## orthorhombic Sb2O3 (Pccn)
r²SCAN results
enthalpy of formation: -1.40 eV atom⁻¹
experiment: formation enthalpy -165.4 kcal/mol (orthorhombic)

## Sr2CuO2Br (R-3m)
r²SCAN results
enthalpy of formation: -2.28 eV atom⁻¹